{"formula": "W at the Σ13 (31-40)[0001] symmetric tilt grain boundary in hcp Ru", "case": "substituting for Ru 0.7 Å from the boundary plane, one solute atom per 0.83 nm²", "xc": "r2SCAN", "remark": "this method missed its lab check", "segregation energy from substitutional solution in bulk ruthenium (negative when the solute is bound) [eV]": -0.34}